{"compound": "CaU3N6", "space_group": "#164", "method": "DFT-r2SCAN", "remark": "the magnetic order is undecided", "largest atomic moment [μB]": 0.78, "magnetisation [T]": 0.17, "size of the spin polarisation at Fermi level [%]": 100, "lead of parallel spins over the best other order [meV per magnetic atom]": 1}
{"compound": "NiRhF7", "space_group": "#20", "method": "r²SCAN+U", "largest atomic moment [μB]": 1.76, "magnetisation [T]": 0.00, "lead of parallel spins over the best other order [meV per magnetic atom]": -7}
{"compound": "Lu2Mn3Rh", "space_group": "Cmcm", "method": "DFT-r2SCAN", "largest atomic moment [μB]": 3.61, "magnetisation [T]": 0.00, "size of the spin polarisation at Fermi level [%]": 0.0, "lead of parallel spins over the best other order [meV per magnetic atom]": -187.7}
{"compound": "CuNiCl3", "space_group": "R-3c", "method": "DFT-r2SCAN", "largest atomic moment [μB]": 1.51, "magnetisation [T]": 0.00, "lead of parallel spins over the best other order [meV per magnetic atom]": -77}
{"compound": "KMnFeP2", "space_group": "#131", "method": "r²SCAN+rVV10", "largest atomic moment [μB]": 3.23, "magnetisation [T]": 0.00, "size of the spin polarisation at Fermi level [%]": 0.0}
{"compound": "NaMnCrBr6", "space_group": "F-43m", "method": "r²SCAN+U", "largest atomic moment [μB]": 4.47, "magnetisation [T]": 0.34, "lead of parallel spins over the best other order [meV per magnetic atom]": 31}
{"compound": "Ca2NiIrO6", "space_group": "#12", "method": "DFT-r2SCAN", "largest atomic moment [μB]": 1.58, "magnetisation [T]": 0.00}
{"compound": "Eu2NbMoN4", "space_group": "Pmma", "method": "DFT-PBE", "largest atomic moment [μB]": 6.36, "magnetisation [T]": 1.52, "size of the spin polarisation at Fermi level [%]": 95, "lead of parallel spins over the best other order [meV per magnetic atom]": 9}
{"compound": "U4CPO2", "space_group": "#12", "method": "DFT-r2SCAN", "largest atomic moment [μB]": 1.80, "magnetisation [T]": 0.00, "size of the spin polarisation at Fermi level [%]": 0.0, "lead of parallel spins over the best other order [meV per magnetic atom]": -16}
{"compound": "K2Mn2(SO4)3", "space_group": "#198", "method": "r²SCAN+U+rVV10", "largest atomic moment [μB]": 4.30, "magnetisation [T]": 0.00, "lead of parallel spins over the best other order [meV per magnetic atom]": -3}
{"compound": "Li3Mn5N4", "space_group": "#8", "method": "DFT-r2SCAN", "largest atomic moment [μB]": 3.21, "magnetisation [T]": 0.00, "size of the spin polarisation at Fermi level [%]": 0.0}
{"compound": "CdMn4O5", "space_group": "#166", "method": "r²SCAN+U", "largest atomic moment [μB]": 4.26, "magnetisation [T]": 0.00, "lead of parallel spins over the best other order [meV per magnetic atom]": -57}
{"compound": "NbCo3B4", "space_group": "#176", "method": "DFT-PBE", "largest atomic moment [μB]": 0.18, "magnetisation [T]": 0.11, "size of the spin polarisation at Fermi level [%]": 10, "lead of parallel spins over the best other order [meV per magnetic atom]": 0.4}
{"compound": "NaNi2O4", "space_group": "#12", "method": "DFT-r2SCAN", "remark": "the magnetic order is undecided", "largest atomic moment [μB]": 0.48, "magnetisation [T]": 0.00, "size of the spin polarisation at Fermi level [%]": 0.0, "lead of parallel spins over the best other order [meV per magnetic atom]": -2}
{"compound": "BaCrSe3", "space_group": "P63/mmc", "method": "DFT-PBE", "largest atomic moment [μB]": 2.27, "magnetisation [T]": 0.00, "size of the spin polarisation at Fermi level [%]": 0.0, "lead of parallel spins over the best other order [meV per magnetic atom]": -33}
{"compound": "MgNiPtO4", "space_group": "#74", "method": "r²SCAN+U", "largest atomic moment [μB]": 1.68, "magnetisation [T]": 0.00, "lead of parallel spins over the best other order [meV per magnetic atom]": -90.6}
{"compound": "TlMnO(OH)3", "space_group": "#5", "method": "r²SCAN+rVV10", "largest atomic moment [μB]": 2.31, "magnetisation [T]": 0.00, "lead of parallel spins over the best other order [meV per magnetic atom]": -112}
{"compound": "ThMnCoP2", "space_group": "I4/mmm", "method": "DFT-r2SCAN", "largest atomic moment [μB]": 3.66, "magnetisation [T]": 0.00, "size of the spin polarisation at Fermi level [%]": 0.0, "lead of parallel spins over the best other order [meV per magnetic atom]": -77}
{"compound": "MnNbS3", "space_group": "#155", "method": "r²SCAN+rVV10", "largest atomic moment [μB]": 4.03, "magnetisation [T]": 0.00, "lead of parallel spins over the best other order [meV per magnetic atom]": -129}
{"compound": "NaTi2VO6", "space_group": "C2/m", "method": "r²SCAN+U", "remark": "the magnetic order is undecided", "largest atomic moment [μB]": 1.44, "magnetisation [T]": 0.20, "lead of parallel spins over the best other order [meV per magnetic atom]": 0.0}
{"compound": "BiCuPd2O6", "space_group": "#65", "method": "r²SCAN+rVV10", "largest atomic moment [μB]": 0.45, "magnetisation [T]": 0.05, "size of the spin polarisation at Fermi level [%]": 17, "lead of parallel spins over the best other order [meV per magnetic atom]": 7}
{"compound": "LiCrVF6", "space_group": "#102", "method": "r²SCAN+U", "largest atomic moment [μB]": 2.49, "magnetisation [T]": 0.70, "lead of parallel spins over the best other order [meV per magnetic atom]": 1.5}
{"compound": "CaMnO4", "space_group": "I41/amd", "method": "DFT-r2SCAN", "largest atomic moment [μB]": 0.82, "magnetisation [T]": 0.14, "size of the spin polarisation at Fermi level [%]": 100, "lead of parallel spins over the best other order [meV per magnetic atom]": 20}
{"compound": "Mn2Ni2Zn", "space_group": "Imm2", "method": "DFT-r2SCAN", "largest atomic moment [μB]": 3.80, "magnetisation [T]": 1.69, "size of the spin polarisation at Fermi level [%]": 21, "lead of parallel spins over the best other order [meV per magnetic atom]": 10}
{"compound": "Cs4IrO4", "space_group": "C2/m", "method": "DFT-r2SCAN", "largest atomic moment [μB]": 1.17, "magnetisation [T]": 0.00, "lead of parallel spins over the best other order [meV per magnetic atom]": -4}
{"compound": "CuCrF6", "space_group": "#155", "method": "r²SCAN+U", "largest atomic moment [μB]": 2.27, "magnetisation [T]": 0.00, "lead of parallel spins over the best other order [meV per magnetic atom]": -130}
{"compound": "LaScSi", "space_group": "I4/mmm", "method": "DFT-r2SCAN", "largest atomic moment [μB]": 0.25, "magnetisation [T]": 0.15, "size of the spin polarisation at Fermi level [%]": 60}
{"compound": "FeMo2O7", "space_group": "#2", "method": "r²SCAN+U", "largest atomic moment [μB]": 3.48, "magnetisation [T]": 0.24, "lead of parallel spins over the best other order [meV per magnetic atom]": 2}
{"compound": "SrCo(TeO3)2", "space_group": "#14", "method": "r²SCAN+U", "largest atomic moment [μB]": 2.60, "magnetisation [T]": 0.00, "lead of parallel spins over the best other order [meV per magnetic atom]": -12.1}
{"compound": "CoPdF6", "space_group": "#148", "method": "r²SCAN+U", "largest atomic moment [μB]": 2.64, "magnetisation [T]": 0.36, "lead of parallel spins over the best other order [meV per magnetic atom]": 1}
{"compound": "Ti2MoPb", "space_group": "#131", "method": "DFT-r2SCAN", "largest atomic moment [μB]": 0.66, "magnetisation [T]": 0.29, "size of the spin polarisation at Fermi level [%]": 31, "lead of parallel spins over the best other order [meV per magnetic atom]": 10}
{"compound": "BaMn4Sn2", "space_group": "#136", "method": "DFT-r2SCAN", "largest atomic moment [μB]": 4.16, "magnetisation [T]": 0.00, "size of the spin polarisation at Fermi level [%]": 0.0, "lead of parallel spins over the best other order [meV per magnetic atom]": -104}